DFT results

Formula; Case; Functional; Length of its Ge-Ge bond to the surface (before the kick) [Å]; Mean germanium-chlorine bond length within the group before the kick [Å]; Summed Bader atomic charges of the moiety before the momentum kick [e]
clean Ge(100)-p(2×2) buckled-dimer surface after addition of 9.4 Cl atoms per nm²; recoil ejection of GeCl3 from the surface, kick along the outward normal to the group GeCl3 as a whole, which has 1 Ge-Ge bond to the surface and whose Ge lies 1.39 Å below the highest atom, 1.28 nm² cell at 0 K; r²SCAN; 2.47; 2.14; -0.11